First-principles data

Formula & Case & Theory & Remark & Magnetic moment per dopant atom [Bohr magnetons] & Magnetisation projected onto the Nb atom [Bohr magnetons] & Magnetic moment on the atoms neighboring Nb [Bohr magnetons] \\
\hline
MgZnO2 (Pmc21) with Nb on 6.25% of the Mg sites (1.3×10²¹ cm⁻³) & ordered alloy, periodic array of neutral dopants, at the undoped r2SCAN lattice, no spin-orbit coupling & HSE06 on r²SCAN geometries & not checked against measurements; unreliable, as the coarse k-mesh may polarize the carriers falsely & 2.08 & 1.51 & 0.09 \\